DFT results

ωB97X-D3(BJ) predicts that gaseous Cu(NEtMe)⁻ (doublet, anion of: (ethylmethylamido)copper) has a distance between Cu and N of 1.916 Å. PBE0-D3(BJ) predicts that gaseous Cu(nacnac)(PF3) (nacnac: N,N'-dimethyl-2,4-pentanediiminato) has a Cu-L bond length (L bound through N) of 1.908 Å, a Cu-L bond length (L bound through P) of 2.062 Å, an intrinsic atomic orbital (IAO) charge of the central Cu atom of 0.70 e and a net atomic charge of the central copper atom by Bader partitioning of 0.55 e. PBE0-D3(BJ) predicts that gaseous Cu(iPr-fmd) (iPr-fmd: N,N'-diisopropylformamidinato) has a Cu-L bond length (L bound through N) of 2.011 Å, an intrinsic atomic orbital (IAO) charge of the central Cu atom of 0.61 e and a net atomic charge of the central copper atom by Bader partitioning of 0.58 e. ωB97X-D3(BJ) predicts that gaseous Cu(nacnac)(PH3)⁺ (doublet, cation of: (N,N'-dimethyl-2,4-pentanediiminato)(phosphine)copper) has a distance from the copper centre to a ligand nitrogen atom of 2.007 Å, a distance between Cu and P of 2.199 Å, a nitrogen–copper–nitrogen angle of 98 ° and a θ(N–Cu–P) of 131 °. PBE0-D3(BJ) gives gaseous [Cu(NEtMe)]2 a Cu-L bond length (L bound through N) of 1.995 Å, an intrinsic atomic orbital (IAO) charge of the central Cu atom of 0.53 e, a net atomic charge of the central copper atom by Bader partitioning of 0.48 e and a distance between the two central atoms of 2.271 Å. ωB97X-D3(BJ) predicts that an intermediate of the gas-phase ligand exchange Cu(Me-amd) + AlCl3 → CuCl + Al(Me-amd)Cl2 (singlet, with both the old and the new bonds; Me-amd: N,N'-dimethylacetamidinate) has a Cu-N internuclear distance for the bond broken in going from reactants to products of 1.91 Å, a Mayer bond order (MBO) of the Cu–N bond cleaved during the reaction of 0.62, an Al-Cl internuclear distance for the bond broken in going from reactants to products of 2.26 Å, a Mayer bond order (MBO) of the Al–Cl bond cleaved during the reaction of 0.71, a r_Cu–Cl (bond formed during the reaction) of 2.21 Å and a Cu-Cl MBO (bond formed on reaction) of 0.60. ωB97X-D3(BJ) predicts that the product complex of the gas-phase silylation Cu(iPr-amd) + Si2H6 → Cu(SiH3) + SiH3N(C(CH3)(NCH(CH3)2))(CH(CH3)2) (singlet; iPr-amd: N,N'-diisopropylacetamidinate) has a Cu-N internuclear distance for the bond broken in going from reactants to products of 1.97 Å, a Mayer bond order (MBO) of the Cu–N bond cleaved during the reaction of 0.48, a bond length d_Si–Si of the cleaving bond of 4.18 Å, a Si–Si Mayer bond order (breaking bond) of 0.00, a r_Cu–Si (bond formed during the reaction) of 2.27 Å and a Cu-Si MBO (bond formed on reaction) of 0.98. ωB97X-D3(BJ) predicts that gaseous Cu(N2)⁺ (singlet, cation of: (dinitrogen)copper) has a distance from the copper centre to a ligand nitrogen atom of 1.964 Å. ωB97X-D3(BJ) predicts that the gas-phase protolysis CuCl + HN(CH3)2 → Cu(N(CH3)2) + HCl has a r(Cu–N) for the bond formed in the first product of 1.83 Å, a BO_Mayer(Cu–N) of the new bond in product 1 of 0.94, a Cu Hirshfeld charge (first product) of 0.36 e, an interatomic distance R(H-Cl) of the newly created bond in the second product of 1.28 Å and a H-Cl Mayer BO (bond formed, product 2) of 0.99. ωB97X-D3(BJ) gives the gas-phase protolysis Cu(acac)2 + N2H4 → Cu(NH2NH)(acac) + Hacac (Hacac: acetylacetone (enol), acac: acetylacetonate) a r(Cu–N) for the bond formed in the first product of 1.90 Å, a BO_Mayer(Cu–N) of the new bond in product 1 of 0.64, a Cu Hirshfeld charge (first product) of 0.32 e, an interatomic distance R(H-O) of the newly created bond in the second product of 1.01 Å and a H-O Mayer BO (bond formed, product 2) of 0.86. ωB97X-D3(BJ) gives the reactant complex of the gas-phase ligand exchange Cu(iPr-amd) + SiH2Cl2 → CuCl + SiH2ClN(C(CH3)(NCH(CH3)2))(CH(CH3)2) (singlet; iPr-amd: N,N'-diisopropylacetamidinate) a Cu-N internuclear distance for the bond broken in going from reactants to products of 1.97 Å, a Mayer bond order (MBO) of the Cu–N bond cleaved during the reaction of 1.06, a Si-Cl internuclear distance for the bond broken in going from reactants to products of 2.04 Å, a Mayer bond order (MBO) of the Si–Cl bond cleaved during the reaction of 1.17, a r_Cu–Cl (bond formed during the reaction) of 3.29 Å and a Cu-Cl MBO (bond formed on reaction) of 0.02. ωB97X-D3(BJ) predicts that the reactant complex of the gas-phase ligand exchange Cu(iPr-amd) + SiH3N(CH3)2 → Cu(N(CH3)2) + SiH3N(C(CH3)(NCH(CH3)2))(CH(CH3)2) (singlet; iPr-amd: N,N'-diisopropylacetamidinate) has a Cu-N internuclear distance for the bond broken in going from reactants to products of 1.89 Å, a Mayer bond order (MBO) of the Cu–N bond cleaved during the reaction of 0.83, a Si-N internuclear distance for the bond broken in going from reactants to products of 1.77 Å, a Mayer bond order (MBO) of the Si–N bond cleaved during the reaction of 0.90, a r_Cu–N (bond formed during the reaction) of 1.96 Å and a Cu-N MBO (bond formed on reaction) of 0.47.